| compound | symmetry | functional | result |
|---|---|---|---|
| monoclinic MoS | Pm, monoclinic | r²SCAN+rVV10 | theoretical density 6.21 g/cm^3; E_hull (compound itself excluded from the hull) 42 meV atom⁻¹; cohesive energy per atom 5.24 eV atom⁻¹; density of states at the Fermi level 0.14 per eV per atom |
| tetragonal NdInVN₃ | P4/nmm, tetragonal | r2SCAN meta-GGA | theoretical density 6.85 g/cm^3; E_hull (compound itself excluded from the hull) 127 meV atom⁻¹; density of states at the Fermi level 0.14 per eV per atom |